Crystal  System  Method  Remark  Result
amorphous oxide with a metal composition of In:Ga:Zn = 3:1:2  O atom (bonded to 2 In and 2 Zn; 3.82 Å from the defect) at interstitial H (charge +1; as a hydroxyl; nearest metals Zn at 2.3 Å, Zn at 2.4 Å, In at 2.6 Å, In at 2.6 Å and In at 2.8 Å)  r²SCAN  not checked against measurements; a learned potential made the glass; without the cell's charged background, about 0.2 eV higher per unit of positive charge; with the core hole its sign may differ  O 1s BE shift (initial state only) vs. mean O BE of the defect-free film 0.60 eV; O 1s binding energy shift in the initial-state approximation, relative to the same atom without the defect -0.01 eV
aqueous [Ce(NH3)(H2O)8]³⁺  tricapped trigonal prismatic, doublet  B3LYP-D4/C-PCM with 12 explicit outer waters  -  Ce–NH₃ distance (mean) 2.685 angstrom; ⟨r(Ce–OH2)⟩ 2.621 angstrom; hydrogen-bond number N$_{HB}$ (donor: solute, acceptor: outer waters) 16; number of solute–outer water hydrogen bonds with the solute as acceptor 4